First-principles data

Crystal & Case & Functional & Remark & ⁷¹Ga quadrupolar coupling constant C_Q [MHz] & Electric-field-gradient (EFG) asymmetry η \\
\hline
amorphous Ga-Zn oxide (Ga:Zn = 5:1) & Ga atom (bonded to 4 O; 3.43 Å from the defect) at interstitial H (charge +1; as a hydroxyl; nearest metals Ga at 2.3 Å, Zn at 2.4 Å, Zn at 2.8 Å, Ga at 3.0 Å and Ga at 3.3 Å) & r2SCAN & such values missed their lab check; a learned potential made the glass & 24.0 & 0.15 \\